Computed values

r2SCAN molecular dynamics predicts that a primary B recoil in BN (hexagonal BN structure, bonded to 3 N, 192-atom cell at 0 K, at r2SCAN+rVV10's lattice, kicked about 3° off [11-20], 33° from pointing at a bonded neighbour, on a line that passes 0.1 Å from the B atom 2.5 Å ahead) has a farthest excursion of the struck atom (after a recoil of 88.7 eV) of 2.30 Å.